{"formula": "Hf5In", "sg": "P4/mmm", "xc": "HISS", "density of electronic states g(E) within roughly 0.4 eV on either side of the Fermi level [states/eV per atom]": 0.684}
{"formula": "Ni5Zn2As", "sg": "I4/mmm", "xc": "DFT-PBEsol", "K_0 [GPa]": 189}